Q: What does ΔSCF r2SCAN with Berry-phase dipoles give for the negatively charged NV center in cubic SiC strained by (−1%, −1%, −1%)?
A: The Stark dipole along z is 0.528 D.